First-principles data

r²SCAN gives trigonal MgPaSbO6 in P-31c, no. 163 a cell volume per atom of 12.4 Å^3/atom.

r²SCAN predicts that orthorhombic Fe6Ni5Rh in Cmmm, no. 65 has a cell volume per atom of 11.5 Å^3/atom.

r²SCAN+rVV10 gives cubic Fr2AgInI6 in Fm-3m, no. 225 a cell volume per atom of 41.2 Å^3/atom.

r²SCAN+rVV10 gives Hg2Sb3Br in C2/c a cell volume per atom of 31.3 Å^3/atom.

r²SCAN+rVV10 predicts that rhombohedral Rb4NaI5 in R-3m, no. 166 has a cell volume per atom of 45.2 Å^3/atom.

r²SCAN gives PdSnS in P213 a cell volume per atom of 19.6 Å^3/atom.

r²SCAN gives orthorhombic ScZr2NiIr2Al3 in Amm2, no. 38 a cell volume per atom of 16.7 Å^3/atom.

r²SCAN predicts that tetragonal Ag4Zn3Ga in P4/mmm, no. 123 has a cell volume per atom of 15.9 Å^3/atom.

r²SCAN predicts that Rh2Te3 in R-3c has a cell volume per atom of 23.2 Å^3/atom.

r²SCAN predicts that cubic ZrIrPdZn in F-43m, no. 216 has a cell volume per atom of 16.0 Å^3/atom.

r²SCAN gives VFeRhGa in F-43m a cell volume per atom of 13.0 Å^3/atom.

r²SCAN+rVV10 predicts that Cs2SeBr6 in Fm-3m has a cell volume per atom of 33.8 Å^3/atom.